First-principles data

bare Cu(111) as against amorphous SiO$_2$ with 4.1 × 10¹⁴ OH/cm², initial uptake of bis(cyclopentadienyl)dimethylhafnium after the inhibitor bis(dimethylamino)dimethylsilane (100 Pa; a layer with a one-molecule gap in each cell wherever it stays), under 10 Pa of precursor
functional: transition-state theory on rev-vdW-DF2//r2SCAN+rVV10 (no better than guessing on published processes)
remark: this method missed its lab check on sticking probabilities; first steps on ideal surfaces, not a film's selectivity; one patch of a glass that a learned potential made; the limits are for a further step that takes 1 s or no time; the slab has a lower form; this approach missed its lab check on selectivity; uptake on Cu(111) may be too high; uptake on SiO2 is rough
lower limit of log10 of the uptake-rate ratio Cu(111)/SiO$_2$ at 150 °C: -5.6
lower limit of log10 of the uptake-rate ratio Cu(111)/SiO$_2$ at 250 °C: -4.8
upper limit of log10 of the uptake rate on Cu(111) over that on SiO$_2$ at 150 °C: 0.0
upper limit of log10 of the uptake rate on Cu(111) over that on SiO$_2$ at 250 °C: -0.1